DFT results

F6 Ge1 Sn2 (No. 2)
functional: r2SCAN
theoretical density: 4.41 g/cm³
ΔE vs. competing phases: 34 meV per atom
cohesive energy (E_coh): 4.07 eV per atom

hexagonal yttrium orthoaluminate
functional: r2SCAN
theoretical density: 4.63 g/cm³
ΔE vs. competing phases: 113 meV per atom
cohesive energy (E_coh): 6.77 eV per atom
measured: YAlO3 (orthorhombic, Pnma): density = 5.35 g/cm³ (single crystal, undoped)

Ba5Ir4As4Br2F4 (I4/mmm)
functional: r2SCAN+rVV10
theoretical density: 8.03 g/cm³
ΔE vs. competing phases: 23 meV per atom
cohesive energy (E_coh): 5.31 eV per atom
density of states at the Fermi energy: 0.28 per eV per atom

B1 Ca7 Mn8 O48 Te8 (No. 1)
functional: r2SCAN+U
theoretical density: 4.67 g/cm³
ΔE vs. competing phases: 41 meV per atom

Au7 Hg1 (No. 139)
functional: r2SCAN
theoretical density: 18.25 g/cm³
ΔE vs. competing phases: 24 meV per atom
cohesive energy (E_coh): 3.04 eV per atom
density of states at the Fermi energy: 0.29 per eV per atom

Al17 N3 O21 (No. 8)
functional: r2SCAN+rVV10
theoretical density: 3.72 g/cm³
ΔE vs. competing phases: 57 meV per atom
cohesive energy (E_coh): 6.43 eV per atom

Au1 Hf1 (No. 129)
functional: PBEsol
theoretical density: 16.55 g/cm³
ΔE vs. competing phases: -19 meV per atom
density of states at the Fermi energy: 0.51 per eV per atom

B2 Cd4 Hg1 O10 Pb1 (No. 62)
functional: r2SCAN
theoretical density: 7.45 g/cm³
ΔE vs. competing phases: 13 meV per atom
cohesive energy (E_coh): 4.21 eV per atom